crystal  space group  case  theory  computed smallest direct gap [eV]
CsHf2N3  #164  -  rSCAN  2.022
Sc3InO6  #148  -  DFT-LDA  4.136
ordered MgSe0.75Te0.25  #8  +1% uniaxial strain along [010], other dimensions held  r2SCANh+SOC  3.034
MgZrN2  R-3m  at 5 GPa  HSE  3.088